* AlCu (space group R-3m), substitutional silver on the copper site (Ag_{Cu}), 1 in 16: DFT-LDA density of states within about 0.4 eV of the Fermi energy 0.310 states/eV per atom
* CGeSi14 (space group P-42m), substitutional arsenic on the silicon site (As_{Si}) (site 4 of 5), 1 in 28: GGA-PBE unit-cell edge length a 5.387 Å, unit cell dimension c 10.59 Å, average nearest-neighbor distance at the doped site 2.227 Å, change in cell volume per atom 0.604 %
* HfS3, ultrathin sheet: RPBE calculated widest band gap in the vicinity of the Fermi level 1.242 eV, calculated electronic gap between occupied and empty levels 1.242 eV
* CaCdBr4 (space group C2/m): PBE+D3(BJ) unit-cell edge length a 12.81 Å, lattice parameter b 4.104 Å, unit cell dimension c 7.079 Å, ρ 4.288 g cm⁻³, average nearest-neighbor distance 2.821 Å, angle between the a and c axes of the conventional cell 100.7 °
* CoCu, (11-20) film, about 7 Å thick, with Al for the outermost Co: GGA-PBEsol electron work function 4.36 eV
* Pt3S2Se4 (space group Cm): DFT-LDA average volume per atom 18.3 A^3/atom
* Na2BrCl (space group P4/mmm): GGA-PBE average volume per atom 25.2 A^3/atom
* Mg2Zn3O5 (space group Cm), substitutional gold on the magnesium site (Au_{Mg}) (site 2 of 2), 16.7% Au: WC calculated widest band gap in the vicinity of the Fermi level 0.922 eV, calculated electronic gap between occupied and empty levels 0.046 eV [measured: Zn0.6Mg0.4O (alloy, wurtzite, P63mc): optical gap 4.35 eV (film, 298 K, approximate, excitonic absorption edge, barrier layers, optical transmittance)]